At the DFT (PBEsol) level, Si on Ti's site in a stack of amorphous HfO2 and amorphous SiO2 between TiN(001) electrodes with 1.7 more O per nm² (in the electrode's outer plane at interface 1 (with the amorphous HfO2), at a site bonded to 5 N + 1 O, 8.6×10¹³ per cm²) (remark: one site in one model; only its sign was checked against measurements) shows an electron injection barrier shift (positive = EWF increase) of -0.09 eV.
According to DFT (PBEsol), the Al site occupied by Sr in a stack of amorphous Al₂O₃ between two Mo(110) contacts with an extra 6.2 O per nm² (z = 2.4 Å from the electrode's outer plane, interface 1, 5 O coordination, 8.9×10¹³ cm⁻²) (remark: one site in one model; only its sign was checked against measurements) has an electron injection barrier shift (positive = EWF increase) of 0.30 eV.